Simulation summary

Calculations on the band of the O-H stretch of weakly hydrogen-bonded OH bonded to Si (the higher in wavenumber of 2 such; 2 modes per cell) at the reacting site after the step O-H* + HfCp2Me2 → O-Hf(C5H5)2Me* + CH4 on hydroxylated α-cristobalite SiO2(101) (single silanols, 4.9 OH/nm²) (computational cell 1.6 nm² in area) with GGA-PBEsol (remark: not checked against measurements; the product may have lower forms; rough, from few k-points) yield a sum of the two in-plane components of the infrared intensity per cell of 700 km/mol.

Calculations on the band of the Si-H stretch of SiH bonded to three Si (3 modes per cell) at the reacting site before the step Si-H* + Hf(NEt2)4 → Si-Hf(NEt2)3* + HNEt2 on Si(100)-(2×1):H with one H bonded to each Si of every dimer (computational cell 1.2 nm² in area) with GGA-PBEsol (remark: not checked against measurements; rough, from few k-points) yield a sum of the two in-plane components of the infrared intensity per cell of 56 km/mol.

Calculations on the band of the O-H stretch of hydrogen-bonded OH bonded to Ga and In (one mode per cell) at the reacting site before the step O-H* + O-SiMe2(NMe2)* → (O)2SiMe2* + HNMe2 (earlier: SiMe2(NMe2)2 binds at O-H and loses NMe2 as HNMe2) on amorphous InGaZnO4 surface with 6.9 OH groups per nm² (computational cell 1.2 nm² in area) with GGA-PBEsol (remark: not checked against measurements; one small patch, and a learned potential made the glass; rough, from few k-points) yield a sum of the two in-plane components of the infrared intensity per cell of 1900 km/mol.

Calculations on the band of the Si-N stretch of NH2 bonded to Si (mixed with the motion of the slab's own bonds; one mode per cell) at the reacting site before the step N-H* + SiHCl3 → N-SiHCl2* + HCl on β-Si3N4(0001) with surface densities of 6.0 nm⁻² for NH2 and 6.0 nm⁻² for NH (computational cell 1.5 nm² in area) with GGA-PBEsol (remark: not checked against measurements) yield an infrared intensity per cell for polarization perpendicular to the surface of 13 km/mol.